Simulation summary

At the DFT-PBEsol level, Pd-site Al (Al_Pd) (next to 4 Co, 5 Ni and 3 Pd) in Co2Pd3Ni3 intermetallic (Cm) (substituted fraction x = 1/9) shows a substitutional energy of -1.73 eV.
According to DFT-PBEsol, Au substituting for Pt in MgLaPt (P4/nmm) (1 in 8) has a substitutional energy of 0.69 eV.
At the DFT-PBEsol level, Sn-site Ca (Ca_Sn) (site 1 of 2) in FeSn2 intermetallic (Fmmm) (substituted fraction x = 1/24) shows a substitutional energy of -0.18 eV.
According to DFT-r2SCAN, In-site Ca (Ca_In) in InTe-II (substituted fraction x = 1/16) has a substitutional energy of -2.56 eV.
According to DFT-PBEsol, Al substituting for Zn (site 6 of 8) in Zn8S3Te5 (Pm) (1 in 16) has a substitutional energy of 0.74 eV.
According to N12, In-site Cd (Cd_In) (site 1 of 5) in In5GaPSb5 (Cm) (substituted fraction x = 1/15) has a substitutional energy of 0.44 eV.
At the DFT-PBEsol level, In-site Cd (Cd_In) (site 2 of 3) in In3B3P5As (P3m1) (substituted fraction x = 1/9) shows a substitutional energy of -0.06 eV.
According to DFT-r2SCAN, Cu-site Cd (Cd_Cu) (site 1 of 2) in enargite-type Cu3PSe4 (substituted fraction x = 1/12) has a substitutional energy of 0.14 eV.
At the AM05 level, vanadium-site Al (Al_V) in magnesium vanadium oxide (MgVO3) (Cmcm) (substituted fraction x = 1/8) (remark: doubtful: it includes the strain energy of another functional's geometry) shows a substitutional energy of -0.47 eV.
According to PET-OMAD-S (machine-learned potential), Ag-site Pd (Pd_Ag) in Ni4AgIn intermetallic (F-43m) (substituted fraction x = 1/4) (remark: not the ground state) has a substitutional energy of -0.62 eV.
At the DFT-HSE06 level, Zn-site Sb (Sb_Zn) in Ba2ZnO2Cl2 (C2/m) (substituted fraction x = 1/6) shows a substitutional energy of 2.53 eV.
At the DFT-HSE06 level, Zr substituting for Nb (site 1 of 2) in CoNb3S6 (P6322) (1 in 12) (remark: doubtful: it includes the strain energy of another functional's geometry) shows a substitutional energy of -0.60 eV.
According to DFT-PBEsol, In-site Zr (Zr_In) in InVO4-V (substituted fraction x = 1/4) has a substitutional energy of -5.22 eV.
At the DFT-r2SCAN level, Hg-site Cu (Cu_Hg) in cesium lithium mercury selenide (CsLiHgSe2) (Cmme) (substituted fraction x = 1/6) shows a substitutional energy of 1.10 eV.
At the DFT-r2SCAN level, Sb-site Pb (Pb_Sb) in magnesium lanthanum antimonide (Mg8LaSb6) (R-3) (substituted fraction x = 1/12) (remark: doubtful) shows a substitutional energy of 0.71 eV.
At the r2SCAN+rVV10 level, Y substituting for Sc (site 1 of 2) in Sc2Se3 (C2/c) (1 in 12) (remark: doubtful: it includes the strain energy of another functional's geometry) shows a substitutional energy of -0.44 eV.
At the MACE-MPA-0 (machine-learned potential) level, Mn-site Ga (Ga_Mn) in silver manganese iodide (Ag2MnI4) (P-42m) (substituted fraction x = 1/4) (remark: doubtful: it includes the strain energy of another functional's geometry) shows a substitutional energy of 0.41 eV.
At the DFT-r2SCAN level, Bi substituting for Se (next to 1 Ba, 3 Sn and 2 Sr) in BaSrSn2Se4 (P2/m) (1 in 16) (remark: doubtful: it includes the strain energy of another functional's geometry) shows a substitutional energy of 2.48 eV.
According to r2SCAN+SOC, vanadium-site Pb (Pb_V) in B-V2O5 (substituted fraction x = 1/8) has a substitutional energy of 7.90 eV.
According to DFT-PBEsol, Cr-site Ti (Ti_Cr) in HfWCr4 intermetallic (F-43m) (substituted fraction x = 1/16) has a substitutional energy of -0.09 eV.
According to r2SCAN+SOC, P substituting for C (site 4 of 5) in Ti3VWC5 (R3m) (1 in 20) (remark: doubtful: it includes the strain energy of another functional's geometry) has a substitutional energy of 0.89 eV.
According to DFT-r2SCAN, Pt-site Co (Co_Pt) in Fe4Pt intermetallic (I4/m) (substituted fraction x = 1/5) has a substitutional energy of 0.26 eV.
At the r2SCAN+SOC level, Cu-site Au (Au_Cu) (6-fold site) in nickel copper sulfide (Ni3Cu3S8) (R-3m) (substituted fraction x = 1/6) shows a substitutional energy of 0.74 eV.
According to PET-MAD-S 1.6 (machine-learned potential), Ru-site Ag (Ag_Ru) in Mo3Ru intermetallic (Pm-3n) (substituted fraction x = 1/8) has a substitutional energy of 1.93 eV.